Calculated properties

Formula, System, Functional, Remark, Result
InF₃(011̄2), "reaction In(hfac)3* → In vacancy + In(hfac)3(g) at a top In atom (originally bonded to 6 F), in-plane supercell area: 1.17 nm2", ωB97M-V//r2SCAN+rVV10, not checked against measurements; a state may be metastable; crowded by its periodic images, energy cost of releasing the etch product from the surface into the gas phase 2.75 eV
amorphous InGaZnO4 of low density (5.53 g/cm³), "O atom (bonded to 2 In and 1 Ga at 1.89 to 2.16 Å), defect-free, quenched sample 7", LAK on r2SCAN geometries, such values missed their lab check; a learned potential made the glass, ¹⁷O quadrupole coupling constant (C_Q) 5.13 MHz
amorphous In-Zn oxide (In:Zn = 1:3), "81 O atoms, defect-free, quenched sample 4", r²SCAN, not checked against measurements; a learned potential made the glass, one-sigma scatter of initial-state 1s BE shifts among O atoms 0.27 eV; minimum initial-state ΔBE(O 1s) referenced to the average BE -0.55 eV; max. initial-state O 1s BE shift (vs. the mean of these O atoms) 0.70 eV
"bilayer MoSe₂ (0° twist, halfway between AbA BcB and AbA CaC)", "εxx = εyy = -4%, atomic planes listed from the bottom, A/B/C for anions and a/b/c for cations", LDA, not checked against measurements, energy measured from that of the AbA BcB registry 15.90 meV per unit cell; vertical separation between the closest atomic planes of neighboring layers 3.276 angstrom
amorphous HfO₂ film surface with an areal OH density of 6.7/nm², "reaction Hf(MeCp)2Me2 → Hf(MeCp)2Me* + Me* (Hf(MeCp)2Me2 = dimethylbis(methylcyclopentadienyl)hafnium), 1.19 nm² surface unit cell, gas-phase pressure of 10 Pa", transition-state theory on rev-vdW-DF2//r2SCAN+rVV10, this method missed its lab check on sticking probabilities; a lower path may exist; crowded by its periodic images; one patch of a glass that a learned potential made; other bonds change too; with estimated vibrations, log10 of the forward rate constant from the adsorbed state (s⁻¹) at 250 °C -2.9
[Zn(H₂O)₆]²⁺ in aqueous solution, singlet with an octahedral ligand arrangement, B3LYP-D4/C-PCM with no outer waters, -, O–H distance for the bond involving the most positive hydrogen atom 0.971 angstrom; zero-point energy 382.4 kJ/mol; harmonic wavenumber of the symmetric Zn–ligand stretch 347 cm^-1; number of atoms directly bonded to the zinc atom 6
[ZnCl₃(OH)]2- (solvent: water), "tetrahedral shape, 2S + 1 = 1", ωB97M-V/SMD//B3LYP-D4 with no outer waters, -, zinc–chlorine Wiberg bond order (WBO) 0.21; Zn–OH Wiberg bond index 0.19
wurtzite AlN co-doped with Ga (8.33% of cation sites) and Lu (8.33% of cation sites), "single-domain, fully relaxed Al₄₀Ga₄Lu₄N₄₈ supercell, one special quasi-random structure", HSE, not checked against measurements, elastic stiffness constant C11 361 GPa; elastic stiffness constant C12 140 GPa; elastic stiffness constant C13 115 GPa; elastic stiffness constant C33 335 GPa; elastic stiffness constant C44 107 GPa
(112̄0) 180° domain wall in R3c LiNb₀.₇₅₀Ta₀.₂₅₀O₃, "the Y wall, one random arrangement of 220 sites", r2SCAN+rVV10, not checked against measurements, "γDW 148 mJ/m²; mean DW migration barrier, planar wall, per step 34 mJ/m²"
the aqueous cleavage of the Si-N bond of Si(NHSiH3)F2-NHSiH3 (a cluster model of silicon nitride) by OH⁻, "3 further explicit waters, etchant at 1 mol/L, associative path", ωB97M-V/SMD//B3LYP-D4, this method missed its lab check, "electronic energy of the pre-reaction complex with respect to the separated reactants -43.9 kJ/mol; ΔEel(separated reactants → TS1, Si–O formation + H transfer) -24.3 kJ/mol; ΔE_elec of the first intermediate (adduct) vs. separated reactants -134.7 kJ/mol; electronic energy of the second transition state (hydrogen transfer) with respect to the isolated reactants -67.7 kJ/mol; electronic energy of the second intermediate (adduct) relative to the isolated reactants -75.7 kJ/mol; ΔEel(TS3, Si–N cleavage + H transfer) vs. separated reactants -68.5 kJ/mol"
amorphous SiO₂ film surface with an areal OH density of 4.1/nm², "reaction [C2H3O2]* + HfCpCl3 → Cl* + [C2H3O2]Hf(C5H5)Cl2 (HfCpCl3 = trichloro(cyclopentadienyl)hafnium) at a full inhibitor layer of acetic acid (bound by AcOH + OH* → C2H3O2* + H2O; 3.4 per nm²), less one molecule per cell,, 1.45 nm² surface unit cell, gas-phase pressure of 10 Pa", transition-state theory on rev-vdW-DF2//r2SCAN+rVV10, not checked against measurements; an unconfirmed saddle; one patch of a glass that a learned potential made; the slab has a lower form; with estimated vibrations, log10 of the forward rate constant from the adsorbed state (s⁻¹) at 250 °C 2.4
gaseous FeH(CO)2, name: dicarbonylhydridoiron, PBE0-D3(BJ)//ωB97X-D3(BJ), not checked against measurements, vertical detachment energy of the anion 2.09 eV